Ge(111) capped by a monolayer of H, one on each topmost Ge, etch step (*Ge)SiH3 + H(g) → *Ge• + SiH4(g) (H• breaking the last Si-Ge back bond, from the Si side), surface area of 1.25 nm² per cell / HSE06-D3(BJ)//r²SCAN+rVV10 with a ωB97M-V cluster correction (remark: not checked against measurements) / reaction energy from the separated reactants to the separated products -1.15 eV / reaction energy from the separated reactants to the adsorbed products, before desorption -1.38 eV / desorption energy of the gaseous reaction product 0.23 eV
amorphous Ga-Zn mixed oxide with a molar Ga-to-Zn ratio of 1:2, Zn atom (bonded to 4 O; 3.47 Å from the defect) at an O vacancy holding one H (charge -1; as H on metal; the missing O was bonded to 1 Ga and 2 Zn; nearest metals Zn at 1.4 Å, Ga at 1.6 Å, Zn at 2.3 Å, Zn at 3.2 Å and Zn at 3.3 Å) / HSE06 on r²SCAN geometries (remark: such values missed their lab check; a learned potential made the glass; metals trap two of the electrons, and in HSE06 such forms are almost never as stable as charge +1) / ⁶⁷Zn quadrupole coupling C_Q (eQV_zz/h) -19.2 MHz
AlN(10-10) passivated with one NH<sub>2</sub> group on every outermost Al and one H atom on every outermost N, band of the Al-N stretch of NH2 bonded to Al (mixed with the motion of the slab's own bonds; the lower in wavenumber of 2 such; 5 modes per cell) at the reacting site before the step N-H* + MoO2Cl2 → N-MoO2Cl* + HCl, in-plane cell area of 0.9 nm² / GGA-PBEsol (remark: not checked against measurements) / integrated IR absorption intensity per cell, polarised along the surface normal 0.2 km/mol
β-Si<sub>3</sub>N<sub>4</sub>(0001) with surface densities of 6.0 nm⁻² for NH<sub>2</sub> and 6.0 nm⁻² for NH, band of the N-H stretch of hydrogen-bonded NH bonded to two Si (the higher in wavenumber of 2 such; one mode per cell) at the reacting site after the step N-H* + SiHCl3 → N-SiHCl2* + HCl, in-plane cell area of 1.5 nm² / GGA-PBEsol (remark: such values missed their lab check in r2SCAN+rVV10; the product may have lower forms) / harmonic frequency 3078 1/cm
H-terminated Si(110) (apart from the reaction site), band of the Si-H stretch of SiH bonded to three Si (2 modes per cell) at the reacting site after the step Ga(CH3)3(g) → Ga(CH3)2* + CH3* (at two bonded surface atoms (bare Si and bare Si)), in-plane cell area of 1.3 nm² / rev-vdW-DF2 (remark: the product may have lower forms) / average bond length for the stretching mode 1.511 Å
outward N diffusion at Ir(100), 1.7 N/nm², most stable site at 2.15–4.3 Å depth → most stable site at depth ≤ 2.15 Å / BEEF-vdW on rescaled rev-vdW-DF2 geometries (remark: not checked against measurements; the real surface reconstructs, unlike this one; the saddle leads to a state with a displaced host atom; not the effective barrier, as the route passes a lower minimum that would trap the atom) / E<sub>TS</sub> − E<sub>IS</sub> without zero-point energy 1.62 eV
amorphous In-Zn mixed oxide with a molar In-to-Zn ratio of 2:1, In atom (bonded to 5 O at 2.07 to 2.30 Å), non-defective cell, melt-quench realization 4 / HSE06 on r²SCAN geometries (remark: such values missed their lab check, which had only other elements; a learned potential made the glass) / quadrupole coupling constant C_Q of ¹¹⁵In 105 MHz
amorphous-phase In<sub>2</sub>O<sub>3</sub>, In atom (bonded to 6 O; 2.56 Å from the defect) at interstitial H (charge +1; as a hydroxyl; nearest metals In at 2.6 Å, In at 2.7 Å, In at 2.8 Å, In at 2.9 Å and In at 2.9 Å) / r²SCAN (remark: such values missed their lab check, which had only other elements; a learned potential made the glass; the sign means little, as η is near 1) / quadrupole coupling constant C_Q of ¹¹⁵In 144 MHz / electric-field-gradient (EFG) asymmetry η 0.98
α-cristobalite SiO<sub>2</sub>(101) slab with a surface concentration of 4.9 F atoms per nm², ligand transfer F* + AlF(CH3)2 → CH3* + AlF2(CH3), which hands CH3 to a top Si atom (originally bonded to 3 O and 1 F), surface area of 1.63 nm² per cell / transition-state theory on r²SCAN+rVV10 (remark: this method missed its lab check on barriers; a higher saddle may lie on the way) / base-10 logarithm of the forward rate per unoccupied site in s⁻¹, from the gas at 1 Torr, 150 °C -4.2 / base-10 logarithm of the forward rate per unoccupied site in s⁻¹, from the gas at 1 Torr, 250 °C -3.5 / base-10 logarithm of the forward rate per unoccupied site in s⁻¹, from the gas at 1 Torr, 350 °C -3.0 / lg(k/s⁻¹) at 150 °C, reactant already adsorbed 0.7 / lg(k/s⁻¹) at 250 °C, reactant already adsorbed 2.7 / lg(k/s⁻¹) at 350 °C, reactant already adsorbed 4.0
the reaction RhCp(CO)* → Rh(Cp)* + CO* on Rh(100) / rev-vdW-DF2 / stretched Rh-O bond length in the TS geometry (bond breaking) 2.84 Å / magnitude of the imaginary frequency at the transition state in the rigid-slab approximation 83 1/cm / q<sub>Bader</sub>(ads) at the TS -0.44 e / E<sub>ZPE</sub>(TS) − E<sub>ZPE</sub>(IS) 0.00 eV
the gas-phase reaction Ru(acac)2(CO) + SiH3NHSiH3 → RuH(N(SiH3)2)(acac)2(CO), second reactant: a molecular model of an imide bridge; surface modeled: silicon nitride; acac: acetylacetonate / transition-state theory with Eckart tunneling on ωB97M-V//ωB97X-D3(BJ) (remark: not checked against measurements) / log10 of the fraction of collisions leading to reaction at 100 °C (high-pressure limit) -23.9 / log10 of the fraction of collisions leading to reaction at 200 °C (high-pressure limit) -20.3 / log10 of the fraction of collisions leading to reaction at 300 °C (high-pressure limit) -17.9 / log10 of the fraction of collisions leading to reaction at 400 °C (high-pressure limit) -16.2
bare (111)-oriented platinum surface, Ni atom (in C3NiO3; bonded to 3 C, and to 3 Pt of the surface) of the adsorbed product of the step Ni(CO)4 → Ni(CO)3* + CO*, adsorbate coverage of 0.94 per nm² / r²SCAN ΔSCF on r²SCAN+rVV10 geometries (remark: not checked against measurements; the program warned about the relaxation's electronic state; the product may have lower forms; less sure for a transition metal in a compound) / shift in Ni 2p3/2 core ionisation energy (binding energy plus adsorbate-free surface work function) relative to nickel attached to 4 C in Ni(CO)<sub>4</sub> gas -2.77 eV / nickel 2p3/2 chemical shift (initial-state part, relative to nickel bonded to 4 C in Ni(CO)<sub>4</sub> vapour, after adding the work function of the surface without adsorbates) -0.25 eV / final-state (FS) term of the Ni 2p3/2 CLS (ref. Ni bound to 4 C in Ni(CO)<sub>4</sub> gas, adsorbate-free surface WF added) -2.52 eV